DFT-r2SCAN run on LaAuIn3 (I4mm) finished: bulk modulus = 72 GPa
r2SCAN+rVV10 run on monoclinic AsSF (P2_1/m) finished: bulk modulus = 20 GPa
DFT-r2SCAN run on marcasite FeTe2 (Pnnm) finished: bulk modulus = 97 GPa
DFT-r2SCAN run on Mg12In3Bi (P4/mmm) finished: bulk modulus = 44 GPa
r2SCAN+rVV10 run on tetragonal Ba(OH)Br·2H2O (P4/nmm) finished: bulk modulus = 31 GPa
DFT-r2SCAN run on monoclinic Ga3CoCa (C2/m) finished: bulk modulus = 80 GPa
DFT-r2SCAN run on rhombohedral Mg9La2Ca (R-3m) finished: bulk modulus = 35 GPa
DFT-r2SCAN run on tetragonal In3YCa2 (P4/mmm) finished: bulk modulus = 44 GPa
DFT-r2SCAN run on orthorhombic Cu3RhCa4 (Pmm2) finished: bulk modulus = 43 GPa
r2SCAN+rVV10 run on GeSiTe3 (P-31m) finished: bulk modulus = 31 GPa
DFT-r2SCAN run on orthorhombic Ru3Nb2Ta (Pmma) finished: bulk modulus = 251 GPa
DFT-r2SCAN run on cubic Sn2Ag3Ge3P6 (I-43m) finished: bulk modulus = 70 GPa